Simulation summary

Calculations on PbGeO2 (Cmc21) with rev-vdW-DF2 yield an effective mass of electrons of 0.36 mₑ. With LDA, we obtain for SiSSe (P3m1) an E_form of -0.5 eV per atom.